Calculated properties

Task: estimate the PBEsol + defect scattering theory result for Mn(Nb) in Nb [Im3̄m] (remark: it's magnetic in only some functionals).
Answer: residual resistivity per atomic percent in the dilute limit 1.21 μΩ cm per at.%

Q: What does RPBE + defect scattering theory give for Be(Ta) in Ta [Im3̄m]?
A: The residual resistivity per atomic percent in the dilute limit is 5.13 μΩ cm per at.%.